DFT results

With DFT-PBEsol, we obtain for Sc$_2$AlSi$_2$ (space group No. 127) a G-modulus of 80 GPa and a Young's modulus E of 192 GPa.